DFT results

According to r2SCAN+rVV10, a C atom (in a molecule with no bond to the surface; bonded to 3 H and C; C-C 1.51 Å; one of 3 alike) of intact adsorbed Hf(NEtMe)4 on OH-terminated α-cristobalite SiO2(101) bearing 4.9 single Si–OH groups per square nanometer (adsorption density 0.61 nm⁻²) (remark: at best metastable, as a reacted form is lower) has a bond distance R(C–H) of 1.09 angstrom and a height h above the top non-H atom of the adsorbate-free slab of 1.3 angstrom.